NaSn5 (#113), In_Na, on 1 of 4 sublattice sites by DFT (LDA) (remark: doubtful: it includes the strain energy of another functional's geometry) => substitution energy 0.9 eV
ordered In0.25Ga0.75Te0.5Se0.5 (#156), Sn_Ga (next to 1 Ga and 3 Se), on 1 of 12 sublattice sites by PBE+D3(BJ) (remark: doubtful) => substitution energy 0.9 eV
Ge3Si3N8 (Pm), C substituting for N (site 3 of 8), 1 in 16 by DFT-PBEsol => substitution energy 3.6 eV
Sb2Ti (#140), Mo_Ti, on 1 of 8 sublattice sites by WC (remark: doubtful: it includes the strain energy of another functional's geometry) => substitution energy 1.6 eV
P2SiZn (#160), Ge_P (next to 1 Si and 3 Zn), on 1 of 14 sublattice sites by SevenNet-0 (machine-learned potential) => substitution energy 0.8 eV
ordered W0.25Mo0.75N (#187), B_N (next to 3 Mo and 3 W), on 1 of 16 sublattice sites by PET-MAD-S 1.6 (machine-learned potential) => substitution energy 0.3 eV
ordered Sn0.25Si0.75 (#166), In_Sn, on 1 of 8 sublattice sites by DFT-PBEsol => substitution energy 0.4 eV
SiO2 (R32), Sb substituting for Si, 1 in 9 by DFT-PBE (remark: doubtful) => substitution energy 5.9 eV
ordered GaAs0.5Sb0.5 (#156), S_As (site 3 of 3), on 1 of 9 sublattice sites by DFT-PBEsol (remark: doubtful) => substitution energy 0.1 eV
PtPdSi (I-4m2), Au substituting for Pd, 1 in 8 by PET-OMat-S (machine-learned potential) (remark: doubtful) => substitution energy 1.3 eV
Al2MnNi3 (#123), Fe_Ni (next to 8 Al), on 1 of 12 sublattice sites by DFT-PBEsol => substitution energy 0.6 eV
Pb3Sn2S5 (C2/m), Sb substituting for S (site 1 of 3), 1 in 15 by PET-OMat-S (machine-learned potential) => substitution energy 1.5 eV
YCo2B2 (I4/mmm), Fe substituting for Co, 1 in 10 by DFT-PBEsol => substitution energy 0.2 eV
As5Ga6P (#156), Si_Ga (site 4 of 6), on 1 of 18 sublattice sites by MS2 (remark: doubtful: it includes the strain energy of another functional's geometry) => substitution energy 1.5 eV
ordered Si0.5Ge0.25Sn0.25 (#25), Ga_Si (next to 2 Si and 2 Sn), 1-in-16 doping, with -2.4% equibiaxial strain parallel to (001), a {001} plane of the underlying tetragonal lattice by DFT-PBEsol (remark: doubtful: it includes the strain energy of another functional's geometry) => substitution energy 0.1 eV
Mo3S8V (#44), Nb_Mo (site 2 of 2), on 1 of 6 sublattice sites by SevenNet-0 (machine-learned potential) (remark: doubtful: it includes the strain energy of another functional's geometry) => substitution energy -0.2 eV